Q: What does transition-state theory on HSE06-D3(BJ)//r2SCAN+rVV10 with a ωB97M-V cluster correction give for the etch step (*Si)2(*SiI)SiI + Br(g) → (*Si)2SiIBr + *SiI• (Br• breaking the Si-Si dimer bond) on Si(100)-(2×1):I with one I on each dimer atom (A = 1.18 nm² per surface cell) (remark: r2SCAN+rVV10 missed its lab check on barriers; includes the strain of a crowded layer; semilocal DFT tends to lower or remove radicals' barriers; without the halogen atom's spin-orbit coupling)?
A: The common logarithm of the reaction frequency per free site in s⁻¹ at 25 °C, gas supplied at 1 Torr is -4.8, the common logarithm of the reaction frequency per free site in s⁻¹ at 250 °C, gas supplied at 1 Torr is -1.3 and the common logarithm of the reaction frequency per free site in s⁻¹ at 600 °C, gas supplied at 1 Torr is 0.6.